Task: estimate the PBE result for Mg5AgAuZn5 (No. 6) ((010) in-plane biaxial strain of -1.5%) (remark: doubtful: the average over energy may be far from the value at the Fermi level itself, and can even change the other way).
Answer: electronic density of states near the Fermi level (within about 0.4 eV) 0.337 states/eV per atom

Q: What does PBE+U give for K4CrPtF12 (No. 166) (remark: doubtful)?
A: The electronic density of states near the Fermi level (within about 0.4 eV) is 0.283 states/eV per atom.

Task: estimate the PBE result for Ru3WO8 (No. 148) ((0001) biaxial strain, ε∥ = +2.4%, ε⊥ = 0).
Answer: electronic density of states near the Fermi level (within about 0.4 eV) 0.685 states/eV per atom

Task: estimate the TPSS result for ZrRu6Si6 (No. 191).
Answer: electronic density of states near the Fermi level (within about 0.4 eV) 0.839 states/eV per atom, spin polarization around the Fermi energy -2.47 % and largest on-site spin moment 0.207 Bohr magnetons

Q: What does r²SCAN give for MnFeRh2 (No. 123)?
A: The electronic density of states near the Fermi level (within about 0.4 eV) is 0.698 states/eV per atom and the largest on-site spin moment is 3.848 Bohr magnetons.

Task: estimate the LDA result for HfVSe4 (No. 7).
Answer: electronic density of states near the Fermi level (within about 0.4 eV) 0.480 states/eV per atom, spin polarization around the Fermi energy 60.91 % and largest on-site spin moment 1.137 Bohr magnetons

Q: What does r2SCAN+rVV10 give for TiTa2NbCo8 (No. 160) (+1.6% uniaxial strain parallel to [0001])?
A: The electronic density of states near the Fermi level (within about 0.4 eV) is 1.088 states/eV per atom, the spin polarization around the Fermi energy is 1.53 % and the largest on-site spin moment is 1.448 Bohr magnetons.

Task: estimate the BLYP result for Zr2TiN3 (C2/m) (C2/m order with 50% unlike pairs).
Answer: electronic density of states near the Fermi level (within about 0.4 eV) 0.410 states/eV per atom

Q: What does PBE give for Sr3NbTi2O9 (No. 123) (remark: doubtful)?
A: The electronic density of states near the Fermi level (within about 0.4 eV) is 0.184 states/eV per atom.

Q: What does PBEsol give for MnFeTi4O8 (No. 216) ((001) in-plane biaxial strain of +1%)?
A: The electronic density of states near the Fermi level (within about 0.4 eV) is 0.632 states/eV per atom, the spin polarization around the Fermi energy is -40.81 %, the largest on-site spin moment is 4.173 Bohr magnetons, the E_strain is 1.076 meV atom⁻¹ and the average of the two in-plane principal stresses (tension taken as positive) is 1.741 GPa.

Task: estimate the LDA result for NbW3S7Se (P3m1) (+1.6% uniaxial strain along [11-20]).
Answer: electronic density of states near the Fermi level (within about 0.4 eV) 0.204 states/eV per atom

Task: estimate the revTPSS result for Ag12Sn3Sb (Pmm2) (-4.5% uniaxial strain along [100]).
Answer: electronic density of states near the Fermi level (within about 0.4 eV) 0.257 states/eV per atom

Task: estimate the r²SCAN result for TiIr2NbO8 (No. 65) (at a pressure of 4 GPa).
Answer: electronic density of states near the Fermi level (within about 0.4 eV) 0.283 states/eV per atom

Q: What does GFN1-xTB (tight binding) give for Mo6InS8 (R-3)?
A: The electronic density of states near the Fermi level (within about 0.4 eV) is 0.729 states/eV per atom.

Q: What does LDA give for AsAl2B3N6 (No. 38)?
A: The electronic density of states near the Fermi level (within about 0.4 eV) is 0.286 states/eV per atom.

Task: estimate the MS2 result for BiGaSe2Te (No. 156) (at a pressure of 1.5 GPa).
Answer: electronic density of states near the Fermi level (within about 0.4 eV) 0.198 states/eV per atom

Task: estimate the PBEsol result for ZrNbO4 (No. 4) (remark: doubtful).
Answer: electronic density of states near the Fermi level (within about 0.4 eV) 0.403 states/eV per atom

Task: estimate the PBE result for Ba2Cu3O4Cl2 (No. 139) ([001], [100] shear strain component = +2.25%).
Answer: electronic density of states near the Fermi level (within about 0.4 eV) 0.286 states/eV per atom

Task: estimate the r²SCAN result for Co (No. 225) (ISPIN = 1).
Answer: electronic density of states near the Fermi level (within about 0.4 eV) 1.958 states/eV per atom

Task: estimate the PBEsol result for Ba2LaCu2TlO7 (No. 25) (uniaxial strain ∥ [001]: +1%, transverse dimensions constant) (remark: doubtful).
Answer: electronic density of states near the Fermi level (within about 0.4 eV) 0.161 states/eV per atom

Q: What does LDA give for NbSiC2 (P3m1) (+0.8% biaxial strain in the (0001) plane)?
A: The electronic density of states near the Fermi level (within about 0.4 eV) is 0.364 states/eV per atom.

Q: What does PBEsol give for Fe2PtPd (No. 123) (ISPIN = 1)?
A: The electronic density of states near the Fermi level (within about 0.4 eV) is 2.154 states/eV per atom.

Q: What does r2SCAN+rVV10+SOC give for HfSiCSn (No. 156)?
A: The electronic density of states near the Fermi level (within about 0.4 eV) is 0.452 states/eV per atom.

Q: What does PBE give for NbTi3O8 (No. 25) ((010) in-plane biaxial strain of -1.2%) (remark: doubtful)?
A: The electronic density of states near the Fermi level (within about 0.4 eV) is 0.334 states/eV per atom.

Task: estimate the r2SCAN+rVV10 result for TiWMo2Se6Te2 (Cm) (+1% biaxial strain in the (100) plane).
Answer: electronic density of states near the Fermi level (within about 0.4 eV) 0.306 states/eV per atom

Q: What does PBEsol give for Ru5Mo (P-3m1)?
A: The electronic density of states near the Fermi level (within about 0.4 eV) is 0.884 states/eV per atom.

Task: estimate the r²SCAN result for HfZrMo2N4 (No. 187) ((0001) in-plane biaxial strain of +2%) (remark: doubtful: the average over energy may be far from the value at the Fermi level itself, and can even change the other way).
Answer: electronic density of states near the Fermi level (within about 0.4 eV) 0.278 states/eV per atom

Task: estimate the optB88-vdW result for Pt3Co5Si8 (No. 8).
Answer: electronic density of states near the Fermi level (within about 0.4 eV) 0.302 states/eV per atom

Task: estimate the PBEsol result for HfZr2Ti3N6 (C2/m) (-1% biaxial strain in the (001) plane).
Answer: electronic density of states near the Fermi level (within about 0.4 eV) 0.408 states/eV per atom, E_strain 4.118 meV atom⁻¹ and average of the two in-plane principal stresses (tension taken as positive) -6.021 GPa

Q: What does LAK give for Hf3Nb5C2N6 (Amm2)?
A: The electronic density of states near the Fermi level (within about 0.4 eV) is 0.308 states/eV per atom.

Q: What does LDA give for Mo5TiN6 (No. 164)?
A: The electronic density of states near the Fermi level (within about 0.4 eV) is 0.643 states/eV per atom.

Q: What does WC give for CrAu4 (No. 87) (ISPIN = 1) (remark: doubtful)?
A: The electronic density of states near the Fermi level (within about 0.4 eV) is 1.489 states/eV per atom.